Computed values

| formula | space group | method | result |
|---|---|---|---|
| In₂SnTe₄ (indium tin telluride) | #111 | r2SCAN+rVV10 | average Bader volume per In atom 25.2 Å³; average Bader volume per Sn atom 33.9 Å³; average Bader volume per Te atom 47.9 Å³ |
| In₃Si₂₃ (indium silicide) | #223 | r²SCAN | average Bader volume per In atom 26.9 Å³; average Bader volume per Si atom 19.4 Å³ |
| sigma-Ni₂P₂O₇ | #14 | r2SCAN+U | average Bader volume per Ni atom 9.3 Å³; average Bader volume per P atom 2.6 Å³; average Bader volume per O atom 12.9 Å³ |
| Tl₃CoCl₆ (thallium cobalt chloride) | #36 | r2SCAN+U+rVV10 | average Bader volume per Tl atom 29.1 Å³; average Bader volume per Co atom 12.9 Å³; average Bader volume per Cl atom 31.3 Å³ |
| NiAlON | #129 | r²SCAN | average Bader volume per Ni atom 10.5 Å³; average Bader volume per Al atom 3.8 Å³; average Bader volume per O atom 14.6 Å³; average Bader volume per N atom 11.9 Å³ |
| BaCd2O3 | Pmmn | r²SCAN | average Bader volume per Ba atom 23.3 Å³; average Bader volume per Cd atom 15.5 Å³; average Bader volume per O atom 14.0 Å³ |
| Sc₄Ni₂RhZn intermetallic | #166 | r²SCAN | average Bader volume per Sc atom 11.0 Å³; average Bader volume per Ni atom 21.1 Å³; average Bader volume per Rh atom 25.1 Å³; average Bader volume per Zn atom 21.4 Å³ |
| C₁₄H₁₂ClCoN₁₁ | #4 | r2SCAN+rVV10 | average Bader volume per Co atom 9.5 Å³; average Bader volume per C atom 9.0 Å³; average Bader volume per N atom 14.8 Å³; average Bader volume per H atom 5.3 Å³; average Bader volume per Cl atom 34.2 Å³ |